{"compound": "monoclinic Al7GaN4P4", "space_group": "No. 6", "method": "DFT-PBEsol", "lattice constant a [Å]": 6.008, "lattice constant b [Å]": 3.467, "lattice constant c [Å]": 11.47, "density [g/cm³]": 3.049, "mean distance to the nearest neighbour [Å]": 2.050, "β of the conventional cell [°]": 90.56}
{"compound": "tetragonal Ba3Zr2SnO9", "space_group": "No. 123", "system": "at 4 GPa", "method": "DFT (r2SCAN)", "lattice constant a [Å]": 4.158, "lattice constant c [Å]": 12.41, "density [g/cm³]": 6.633, "mean distance to the nearest neighbour [Å]": 2.237, "mean distance from the Zr site to its 6 nearest neighbours [Å]": 2.082}
{"compound": "trigonal LaLuY2O6", "space_group": "No. 156", "system": "-0.75% biaxial strain in the (0001) plane", "method": "DFT-PBE", "lattice constant a [Å]": 3.684, "lattice constant c [Å]": 11.95, "density [g/cm³]": 6.951, "mean distance to the nearest neighbour [Å]": 2.291, "shortest distance from Y to its first shell of neighbours [Å]": 2.207, "longest distance from Y to its first shell of neighbours [Å]": 2.588}
{"compound": "orthorhombic monostrontium ruthenate", "space_group": "No. 74", "expt.": "SrRuO3 (orthorhombic, Pnma): density = 6.484 g/cm³", "method": "DFT-PBEsol", "lattice constant a [Å]": 5.483, "lattice constant b [Å]": 7.775, "lattice constant c [Å]": 5.585, "density [g/cm³]": 6.603, "mean distance to the nearest neighbour [Å]": 2.072}